Crystal & Case & Method & Principal ¹³C hyperfine value (smallest in size) [MHz] & Principal ¹³C hyperfine value (middle in size) [MHz] & Principal ¹³C hyperfine value (largest in size) [MHz] & Core-polarization part of the isotropic ¹³C hyperfine coupling [MHz] \\
\hline
diamond (carbon) & S–vacancy pair, charge -1, spin 1/2, about D3d symmetry, nucleus: C with 4 C at 1.53 to 1.55 Å, 4.08 Å from the atom with the most spin, mean of 12 alike & hybrid DFT (HSE06) & 3.83 & 3.91 & 5.12 & -0.29 \\